According to r2SCAN+rVV10, PbWSSe₃ in Pm has an average distance from the Pb site to its 6 nearest neighbors of 2.905 Å.
At the HSE level, Ca2Pb3O8 in C2/m shows an average distance from the Pb site to its 6 nearest neighbors of 2.178 Å.
According to HSE, SrPb5Se6 in C2/m has an average distance from the Pb site to its 6 nearest neighbors of 3.094 Å.
At the r2SCAN+rVV10 level, Pb2TeSe6 in C2/m shows an average distance from the Pb site to its 6 nearest neighbors of 3.081 Å.